Simulation summary

hafnium triselenide (HfSe3) [#11], Ce substituting for Hf, substitution level 1/8 / r2SCAN (remark: doubtful: it includes the strain energy of another functional's geometry) / energy of substitution: -0.91 eV
HfPdSi [#62], Bi substituting for Si, substitution level 1/8 / GAM / energy of substitution: 3.82 eV
Hf5Si3 [P63/mcm], Sb substituting for Si, 1 in 12 / PBEsol / energy of substitution: 0.94 eV
MgAlB4 [P6/mmm], Tl substituting for Al, 1 in 4 / PET-MAD-S 1.6 (machine-learned potential) / energy of substitution: 5.53 eV
cubic diindium trioxide, Ti substituting for In (site 1 of 2), substitution level 1/16 / SCAN+rVV10 (remark: doubtful: it includes the strain energy of another functional's geometry) / energy of substitution: -3.42 eV
scandium monotelluride (ScTe) [#194], Ta substituting for Sc, substitution level 1/16 / HSE06 / energy of substitution: 3.00 eV
Sn6Ge5Si [#156], Ga substituting for Ge (site 2 of 5), substitution level 1/15 / HSE06 / energy of substitution: -0.39 eV
theta-tantalum(III) nitride [#187], Al substituting for Ta, substitution level 1/18 / HSE06 / energy of substitution: 3.29 eV
Na2AgSbBr6 [#146], Te substituting for Br (site 1 of 2), substitution level 1/24 / r2SCAN+D3(BJ) (remark: doubtful: it includes the strain energy of another functional's geometry) / energy of substitution: 2.31 eV
CaLa2Zn3 [#123], Cd substituting for Zn (next to 4 Ca and 4 La), substitution level 1/12 / PBEsol / energy of substitution: -0.16 eV
Ca2Bi2O7 [#74], Sb substituting for Bi (site 1 of 2), substitution level 1/8 / r2SCAN+D3(BJ) / energy of substitution: -2.51 eV
CoAl2 [#123], Ge substituting for Al, substitution level 1/16 / PET-OMat-S (machine-learned potential) / energy of substitution: 0.60 eV